DFT results

monoclinic HfO2, La–Ta complex (La_Hf–Ta_Hf), charge +1, spin 1/2, about C1 symmetry, nucleus: Hf with 7 O at 2.00 to 2.42 Å, 2.09 Å from the atom with the most spin / HSE (remark: the isotropic part lacks core polarization) / principal ¹⁷⁷Hf hyperfine value (smallest in size) -22.8 MHz / principal ¹⁷⁷Hf hyperfine value (middle in size) -24.8 MHz / principal ¹⁷⁷Hf hyperfine value (largest in size) -26.9 MHz
ZrHfO4 (Pc, No. 7), La–W complex (La_Hf–W_Hf), polar orthorhombic phase, Hf and Zr in alternate (001) planes, charge -2, spin 3/2, about C1 symmetry, nucleus: Hf with 7 O at 2.03 to 2.28 Å, 3.78 Å from the atom with the most spin / HSE (remark: hardly checked against measurements for such a metal; the isotropic part lacks core polarization) / principal ¹⁷⁷Hf hyperfine value (smallest in size) 1.49 MHz / principal ¹⁷⁷Hf hyperfine value (middle in size) 1.77 MHz / principal ¹⁷⁷Hf hyperfine value (largest in size) 1.95 MHz